r2SCAN gives a (1 1 3)-oriented CaCu4As3 surface (space group #123) a WF of 4.2 eV.
r2SCAN predicts that a (2 1 1)-oriented Y2AgHg surface (space group #225) has a WF of 3.2 eV.
r2SCAN gives a (1 0 0)-oriented Pr3CoC4 surface (space group #12) (nonmagnetic calculation) a WF of 2.5 eV.
r2SCAN predicts that a (11-22)-oriented ZrTi2 surface (space group #191) has a WF of 3.7 eV.
r²SCAN+rVV10 predicts that a (10-11)-oriented Li3Ag3Sn surface (space group #176) has a WF of 3.3 eV.
r2SCAN gives the (20-21) surface of D019 WCo3 (space group P63/mmc) a WF of 4.9 eV.